DFT results

Crystal, Symmetry, Case, Functional, Remark, Total magnetic moment per cell [μ_B], Maximum site-projected spin moment [μ_B]
tetragonal cesium ruthenium oxide Cs₄RuO₄, "I4/m, no. 87", "substitutional S on the O site, on 1 of 16 sublattice sites", Hartree-Fock, not the ground state, 8, 2.149